Simulation summary

With GGA-PBEsol, we obtain for TiSnPb2O6 [#99] (remark: doubtful) a conduction-band effective mass of 0.76 m_0. Calculations on GaBiSe2Te [#8] with r²SCAN yield a conduction-band effective mass of 0.34 m_0. Calculations on O3-type NaCrS2 [R-3m] with GGA-PBE (remark: doubtful) yield a conduction-band effective mass of 0.52 m_0. Calculations on MoSSe [P-6m2] with r²SCAN yield a conduction-band effective mass of 0.64 m_0. Calculations on B2NP [#187] with GLLB-SC yield a conduction-band effective mass of 0.12 m_0. Calculations on CuI [#156] ((0001) in-plane biaxial strain of -2%) with PBE+D3(BJ) yield a conduction-band effective mass of 0.22 m_0. When unstrained CuI (F-43m) is measured, the electron mass is 0.3 m_e (from emission band temperature shift, exciton-electron collision emission). Calculations on NaK5Se3 [#189] (with the lattice vectors of K5AgSe3) with GGA-PBEsol yield a conduction-band effective mass of 0.26 m_0. With GGA-PBE, we obtain for CsNbO3 [Amm2] a conduction-band effective mass of 1.03 m_0. With r²SCAN, we obtain for InRbClBr [#99] a conduction-band effective mass of 0.35 m_0. With GGA-PBE, we obtain for Ti2PbSrO6 [#225] a conduction-band effective mass of 0.62 m_0. With WC, we obtain for Ga2InBiO6 [#164] a conduction-band effective mass of 0.24 m_0. Calculations on ScLaSi2O7 [#5] (with the lattice vectors of LaLuSi2O7) with GGA-PBEsol yield a conduction-band effective mass of 2.36 m_0. Calculations on AlSrLi3Te4 [#215] ((001) in-plane biaxial strain of +1%) with LDA yield a conduction-band effective mass of 0.30 m_0. Calculations on chalcopyrite MgSiP2 with GGA-PBE yield a conduction-band effective mass of 0.36 m_0. Calculations on W3MoSe6Te2 [P3m1] (-1.5% biaxial strain in the (0001) plane) with PBE+D3(BJ) yield a conduction-band effective mass of 0.47 m_0. With LDA, we obtain for Pb2Na2Cl3I3 [#115] (at p = 0.5 GPa) a conduction-band effective mass of 0.35 m_0. With r²SCAN, we obtain for TiSnSr2O6 [#25] (remark: doubtful) a conduction-band effective mass of 1.07 m_0. Calculations on SnWO5 [Pmc21] (-0.8% biaxial strain in the (100) plane) with GGA-PBE yield a conduction-band effective mass of 0.73 m_0. With LDA, we obtain for ZnMg2CdS3Se [#8] ((001) in-plane biaxial strain of -1.2%) a conduction-band effective mass of 0.17 m_0. Calculations on BiNaS2 [#141] with GLLB-SC yield a conduction-band effective mass of 0.18 m_0. With GGA-PBEsol, we obtain for In2AlSc5N8 [#3] ((001) in-plane biaxial strain of -1.5%) a conduction-band effective mass of 0.45 m_0. Calculations on GaB2AsSb2 [Imm2] with r²SCAN yield a conduction-band effective mass of 0.31 m_0. Calculations on MoW2O9 [#65] ((001) in-plane biaxial strain of +2%) with rSCAN (remark: doubtful) yield a conduction-band effective mass of 0.26 m_0. With GLLB-SC, we obtain for InSc3N4 [#12] ((001) in-plane biaxial strain of -1.5%) a conduction-band effective mass of 0.49 m_0.